Calculations on CeIrGe in Pnma with r2SCAN meta-GGA yield an average imaginary part of the interband relative permittivity (800–2500 nm) of 37. Calculations on Ni₃RhSe₄ in P-43m with r2SCAN meta-GGA yield an average imaginary part of the interband relative permittivity (800–2500 nm) of 41. With r2SCAN meta-GGA, we obtain for Ba₂Ga₃Al₄Ge in P-4m2 an average imaginary part of the interband relative permittivity (800–2500 nm) of 23. With r2SCAN meta-GGA, we obtain for Ta₄Nb₂W₃ in P-3m1 an average imaginary part of the interband relative permittivity (800–2500 nm) of 21. With r2SCAN meta-GGA, we obtain for Au₄In₃Sn in I4/mmm an average imaginary part of the interband relative permittivity (800–2500 nm) of 34. Calculations on NiRhIr₂ in I-4m2 with r2SCAN meta-GGA yield an average imaginary part of the interband relative permittivity (800–2500 nm) of 85. Calculations on Sc₆Mg₂O in Fm-3m with r2SCAN meta-GGA yield an average imaginary part of the interband relative permittivity (800–2500 nm) of 37. Calculations on HfAgSi in P-6m2 with r2SCAN meta-GGA yield an average imaginary part of the interband relative permittivity (800–2500 nm) of 30.